First-principles data

When C on N's site in β-Si3N4 [P63/m] (charge -1, Cs symmetry) is calculated with RPBE at r2SCAN's lattice, the mean separation of the defect's carbon atom from 3 neighbouring silicon atoms is 1.738 Å.
We ran HSE06 at r2SCAN's lattice on the K interstitial adjacent to a C atom occupying an O lattice site (K_i–C_O) in alpha-quartz SiO2 (defect charge 0, C1 point symmetry) and found that its mean separation of the defect's carbon atom from 3 neighbouring silicon atoms is 1.833 Å.
We ran PBEsol at r2SCAN's lattice on the C interstitial (C_i) in diamond cubic Si [Fd-3m, No. 227] (Cs-symmetric defect, net charge -1) and found that its ⟨d(C–Si)⟩ (defect C, 3 neighbors, 64-site cell, 1 k-point) is 1.794 Å.
When a C atom occupying a N lattice site adjacent to a C atom occupying a N lattice site (C_N–C_N) in sinoite (Si2N2O) (defect charge 0, C1 point symmetry) is calculated with HSE06 at r2SCAN's lattice, the mean separation of one of the defect's two carbon atoms from 3 neighbouring silicon atoms is 1.807 Å and the C–Si separation averaged over 3 neighbouring Si atoms around the defect's other C atom is 1.812 Å.